formula & symmetry & system & method & remark & result \\
\hline
SnPbSi & P-3m1 & - & HSEsol+SOC & - & density of states N(E) averaged over approximately EF ± 0.2 eV 0.135 states/eV per atom \\
A15 Nb3Ge & - & - & TM & - & density of states N(E) averaged over approximately EF ± 0.2 eV 1.407 states/eV per atom \\
MoTa3N2 & P3m1, no. 156 & - & DFT-r2SCAN & - & density of states N(E) averaged over approximately EF ± 0.2 eV 0.491 states/eV per atom; direction-averaged Drude plasma frequency 4.957 eV; ωp (basal plane) 5.159 eV; Drude plasma energy ħω_p along the c axis 4.528 eV; direction-averaged ρλ 10.83 10⁻¹⁶ Ω m²; ρ0λ within the basal plane 9.977 10⁻¹⁶ Ω m² \\
BiCdP & I212121, no. 24 & - & DFT-r2SCAN & - & density of states N(E) averaged over approximately EF ± 0.2 eV 0.021 states/eV per atom; Hill shear modulus 19.76 GPa; Young's modulus E in the Hill approximation 50.21 GPa; Poisson's ratio (Voigt–Reuss–Hill average) 0.270; longitudinal acoustic velocity (polycrystalline average) 2.984 km s⁻¹; speed of sound (shear waves, polycrystal) 1.674 km s⁻¹ \\
CrB-type YSi & Cmcm & +3% biaxial strain in the (100) plane, other dimensions held & DFT-HSE06 & - & density of states N(E) averaged over approximately EF ± 0.2 eV 0.442 states/eV per atom; mean magnitude of the group velocity on the Fermi surface 5.451 10⁵ m/s; strain energy Es 25.71 meV per atom; mean in-plane normal stress in the tension-positive convention 5.876 GPa \\
HgZn2S2Te & Imm2 & - & DFT (LDA) & - & density of states N(E) averaged over approximately EF ± 0.2 eV 0.052 states/eV per atom \\
CoNiCuAl3 & P3m1 & +1.6% biaxial strain in the (11-20) plane, other dimensions held & DFT (LDA) & - & density of states N(E) averaged over approximately EF ± 0.2 eV 0.418 states/eV per atom \\
CoTe5 & P2/m, no. 10 & P = 2 GPa & DFT (LDA) & - & density of states N(E) averaged over approximately EF ± 0.2 eV 0.610 states/eV per atom \\
Cu3AgNi & Imm2, no. 44 & under biaxial strain of -1.5% in the (001) plane & DFT-r2SCAN & - & density of states N(E) averaged over approximately EF ± 0.2 eV 0.429 states/eV per atom \\
L10 PtV & - & under biaxial strain of +2% in the (001) plane & LAK & - & density of states N(E) averaged over approximately EF ± 0.2 eV 0.736 states/eV per atom; mean magnitude of the group velocity on the Fermi surface 4.189 10⁵ m/s; strain energy Es 15.28 meV per atom; mean in-plane normal stress in the tension-positive convention 8.357 GPa \\
Ga2ZnAu2La & P-3m1, no. 164 & - & DFT-HSE06 & - & density of states N(E) averaged over approximately EF ± 0.2 eV 0.392 states/eV per atom \\
Sn2Pd2AuSb & R-3m, no. 166 & - & DFT (LDA) & doubtful & density of states N(E) averaged over approximately EF ± 0.2 eV 0.441 states/eV per atom \\